crystal  system  theory  remark  result
amorphous SiO2 surface with an OH density of 4.1 nm⁻²  reaction O-H* + Hf(NMe2)4 → O-Hf(NMe2)3* + HNMe2 (Hf(NMe2)4 = tetrakis(dimethylamido)hafnium) at a full inhibitor layer of 2,2,6,6-tetramethyl-3,5-heptanedione (enol) (bound by Hthd + OH* → C11H19O2* + H2O; 1.4 per nm²), 1.45 nm² cell  rev-vdW-DF2//r²SCAN+rVV10  not checked against measurements; from a constrained structure, not a true saddle; one patch of a glass that a learned potential made; the reference layer relaxed to a lower form; the slab has a lower form  transition-state energy relative to the separated reactants 0.53 eV; Ea from the adsorbed state 1.30 eV
amorphous Al2O3 surface with an OH density of 7.2 nm⁻²  reaction O-H* + MoO2Cl2 → O-MoO2Cl* + HCl at a full inhibitor layer of ethanethiol (bound by EtSH + OH* → C2H5S* + H2O; 4.5 per nm²), less one molecule per cell,, 1.11 nm² cell  r²SCAN+rVV10  not checked against measurements; one patch of a glass that a learned potential made; the slab has a lower form  transition-state energy relative to the separated reactants -0.58 eV; Ea from the adsorbed state 0.59 eV; ΔEr for forming the adsorbed products from the non-interacting reactants -0.81 eV; reaction energy from the separated reactants to the separated products -0.53 eV
amorphous HfO2 surface with an OH density of 6.7 nm⁻²  reaction O-[C4H12NSi]* + Hf(NEtMe)4 → O-Hf(NEtMe)3* + [C4H12NSi]NEtMe (Hf(NEtMe)4 = tetrakis(ethylmethylamido)hafnium) at a full inhibitor layer of bis(dimethylamino)dimethylsilane (bound by SiMe2(NMe2)2 + H* → SiC4H12N* + C2H7N; 1.7 per nm²), less one molecule per cell,, 1.19 nm² cell  r²SCAN+rVV10  not checked against measurements; from a constrained structure, not a true saddle; one patch of a glass that a learned potential made  transition-state energy relative to the separated reactants -0.20 eV
BPSG (Si28B6P4O75 model, Si:B:P = 14:3:2)  reaction B-O + H2 → B-H + H-O of one molecule with one B-O bond, at one 1.35 Å bond picked as typical, with the attacked B bonded to 3 O, and the leaving O to 1 B and 1 Si at an angle of 149° to the bond  rev-vdW-DF2 on r²SCAN+rVV10 geometries  barely checked against measurements; the glass is a bond-switching model; probably about 0.2 eV too low, to judge by coupled cluster on molecules; the attacked bond doesn't fully break  ETS (vs. free gas + empty glass) 2.10 eV; E_act with respect to the molecule's most favorable state next to the bond 2.16 eV
a-Si3N4 with 4.3 NH2/nm² and 4.3 NH/nm²  reaction [C4H7O2]* + Ru(EtCp)2 → EtCp* + [C4H7O2]Ru(EtCp) (Ru(EtCp)2 = bis(ethylcyclopentadienyl)ruthenium) at a full inhibitor layer of butanoic acid (bound by nPrCOOH + NH2* → C4H7O2* + NH3; 4.3 per nm²), 1.16 nm² cell  optB88-vdW//r²SCAN+rVV10  not checked against measurements; from a constrained structure, not a true saddle; its edge-sharing tetrahedra may be unusually reactive; one patch of a glass that a learned potential made; the slab has a lower form  transition-state energy relative to the separated reactants 7.27 eV; Ea from the adsorbed state 8.34 eV
clean TiN(100)  reaction HfCl4 → HfCl3* + Cl* at a full inhibitor layer of 3-hexyne (bound by hexyne → C6H9* + ½ H2; 2.8 per nm²), less one molecule per cell,, 1.78 nm² cell  r²SCAN+rVV10  not checked against measurements; its electronic state is in doubt  transition-state energy relative to the separated reactants -1.16 eV; Ea from the adsorbed state 0.90 eV; change in transition-state energy on inhibition, inhibited minus uninhibited, most favourable site on each surface 0.89 eV; ΔEr for forming the adsorbed products from the non-interacting reactants -1.25 eV
bare (111) face of copper  reaction Hf(NMe2)4 → C8H23HfN4* + H* (by C-H scission; Hf(NMe2)4 = tetrakis(dimethylamido)hafnium) at a full inhibitor layer of methanesulfonic acid (bound by MeSO3H → CH3SO3* + ½ H2; 5.4 per nm²), 1.48 nm² cell  optB88-vdW//r²SCAN+rVV10  not checked against measurements; an inhibitor lifts off the surface, over an unknown barrier; an unconfirmed saddle; includes a rearrangement of the surface; the inhibitors move aside, over an unknown barrier; the reference layer relaxed to a lower form  transition-state energy relative to the separated reactants 0.06 eV; Ea from the adsorbed state 0.88 eV
bare (110) face of molybdenum  reaction MoO2Cl2 → MoO2Cl* + Cl* at a full inhibitor layer of hexafluoroacetylacetone (enol) (bound by Hhfac → C5HO2F6* + ½ H2; 2.6 per nm²), less one molecule per cell,, 1.54 nm² cell  optB88-vdW//r²SCAN+rVV10  not checked against measurements  transition-state energy relative to the separated reactants -3.26 eV; Ea from the adsorbed state 0.11 eV; ΔEr for forming the adsorbed products from the non-interacting reactants -3.42 eV
amorphous SiBCN with 8 at.% H (Si28B24N54C8H10 model)  reaction Si-N + H2 → Si-H + H-N of one molecule with one Si-N bond, at one 1.74 Å bond picked as typical, with the attacked Si bonded to 4 N, and the leaving N to 1 B and 2 Si at angles of 116° and 121° to the bond  r²SCAN on r²SCAN+rVV10 geometries  barely checked against measurements; the glass is a bond-switching model; other bonds change too; this glass's gap and easiest reactions may be those of defects; probably about 0.2 eV too low, to judge by coupled cluster on molecules; the attacked bond doesn't fully break  ETS (vs. free gas + empty glass) 2.33 eV; E_act with respect to the molecule's most favorable state next to the bond 1.78 eV
F-doped silicon oxide (SiOF) with 7 at.% F (amorphous Si36F8O68 model)  reaction Si-F + HF → Si-F + HF of one molecule with one Si-F bond, lowest found in a search over such bonds  r²SCAN on r²SCAN+rVV10 geometries  barely checked against measurements; the glass is a bond-switching model; probably about 0.2 eV too low, to judge by coupled cluster on molecules  ETS (vs. free gas + empty glass) 1.11 eV
clean C54-TiSi2(001)  reaction Ru(tmm)(CO)3 → Ru(tmm)(CO)2* + CO* (Ru(tmm)(CO)3 = tricarbonyl(trimethylenemethane)ruthenium) at a full inhibitor layer of trimethoxy(propyl)silane (bound by Si(nPr)(OMe)3 → SiC5H13O2* + CH3O*; 1.3 per nm²), 1.57 nm² cell  r²SCAN+rVV10  not checked against measurements; the inhibitors move aside, over an unknown barrier; the slab has a lower form; the top may be a constrained point on the way into the layer  transition-state energy relative to the separated reactants -0.52 eV; change in transition-state energy on inhibition, inhibited minus uninhibited, most favourable site on each surface 1.87 eV
bare (110) face of tungsten  reaction HfI4 → HfI3* + I* at a full inhibitor layer of acetylacetone (enol) (bound by Hacac → C5H7O2* + ½ H2; 2.7 per nm²), less one molecule per cell,, 1.48 nm² cell  rev-vdW-DF2//r²SCAN+rVV10  not checked against measurements  transition-state energy relative to the separated reactants -2.53 eV; Ea from the adsorbed state 0.69 eV; change in transition-state energy on inhibition, inhibited minus uninhibited, most favourable site on each surface 2.17 eV; ΔEr for forming the adsorbed products from the non-interacting reactants -2.66 eV
amorphous SiOCN with 11 at.% H (Si40O40N18C10H14 model)  reaction Si-O + HF → Si-F + H-O of one molecule with one Si-O bond, at one 1.65 Å bond picked for a low transition state, with the attacked Si bonded to 1 O, 2 N and 1 C, and the leaving O to 2 Si at an angle of 121° to the bond  r²SCAN on r²SCAN+rVV10 geometries  barely checked against measurements; the glass is a bond-switching model; probably about 0.2 eV too low, to judge by coupled cluster on molecules; the highest of 2 saddles  ETS (vs. free gas + empty glass) 0.25 eV; E_act with respect to the molecule's most favorable state next to the bond 0.74 eV
bare Ru(0001)  reaction [C2H5O]* + HfI4 → I* + [C2H5O]HfI3 at a full inhibitor layer of ethanol (bound by EtOH → C2H5O* + ½ H2; 5.7 per nm²), 1.57 nm² cell  r²SCAN+rVV10  not checked against measurements; a lower path may exist; from a constrained structure, not a true saddle; the top may be a constrained point on the way into the layer  transition-state energy relative to the separated reactants 0.44 eV
amorphous phase of GeS2  reaction S-S + HF → S-F + H-S of one molecule with one S-S bond, at one 2.02 Å bond picked for a low product and as typical, with the attacked S bonded to 1 S and 1 Ge, and the leaving S to 1 S and 1 Ge at an angle of 105° to the bond  rev-vdW-DF2 on r²SCAN+rVV10 geometries  barely checked against measurements; a learned potential made the glass; probably about 0.2 eV too low, to judge by coupled cluster on molecules  ETS (vs. free gas + empty glass) 2.02 eV; E_act with respect to the molecule's most favorable state next to the bond 2.38 eV
bare (0001) face of cobalt  reaction CoCp2 → Co(C5H5)* + C5H5* (CoCp2 = bis(cyclopentadienyl)cobalt) at a full inhibitor layer of (dimethylamino)trimethylsilane (bound by SiMe3(NMe2) → SiC5H14N* + ½ H2; 2.0 per nm²), less one molecule per cell,, 1.47 nm² cell  optB88-vdW//r²SCAN+rVV10  not checked against measurements; from a constrained structure, not a true saddle; the inhibitors move aside, over an unknown barrier  transition-state energy relative to the separated reactants -0.01 eV; Ea from the adsorbed state 1.35 eV; change in transition-state energy on inhibition, inhibited minus uninhibited, most favourable site on each surface 0.82 eV